DFT results

HfMn3Ga8 (P3m1), at 6 GPa
functional: WC
density of states N(E) averaged over approximately EF ± 0.4 eV: 0.468 states/eV per atom
spin polarization P close to the Fermi level: 0.70 %
maximum spin magnetic moment on a single atom: 3.405 μB

Ga2B4N5As (P3m1), in the unit cell of Ga2B4N5P
functional: OFR2
density of states N(E) averaged over approximately EF ± 0.4 eV: 0.231 states/eV per atom

NbFeIrNi (Pmmm), magnetic ordering: UUD
functional: GGA-PBEsol
density of states N(E) averaged over approximately EF ± 0.4 eV: 0.765 states/eV per atom
spin polarization P close to the Fermi level: -12.50 %
maximum spin magnetic moment on a single atom: 1.563 μB
energy referenced to the calculation started from parallel spins: 52.33 meV per Fe atom

Ag12Sn2BiPb (I4/mmm)
functional: BEEF-vdW
density of states N(E) averaged over approximately EF ± 0.4 eV: 0.297 states/eV per atom